How well do first-principles methods describe Pd3Te2 (Cmcm)?

Density: calculated: r2SCAN 9.62 g/cm³; PBEsol 9.95 g/cm³; rev-vdW-DF2 9.63 g/cm³; r2SCAN+rVV10 9.77 g/cm³; revTPSS 9.97 g/cm³ | experiment: 9.87 g/cm³ (Rh3Te2 type, X-ray density, X-ray diffraction)